HSE06 run on magnesium cadmium telluride (Mg3CdTe4) (P-43m), As_{Cd}, chemically ordered alloy (remark: this charge state isn't settled) finished: dNN(As–Te) at q = +2 = 2.71 angstrom, displacement of As from the lattice site in charge state +2 = 0.01 angstrom